Simulation summary

tetragonal TiGeO4 [I-4m2], (001) biaxial strain, ε = +2% by r2SCAN (remark: doubtful: two programs disagree under PBEsol) -> Tr(κ_L)/3 at room temperature 18.55 W/mK, 300 K lattice thermal conductivity (LTC) transverse to the c axis 19.38 W/mK, c-axis lattice thermal conductivity at room temperature 16.88 W/mK, mean κ_lat of the monoisotopic crystal at room temperature 18.82 W/mK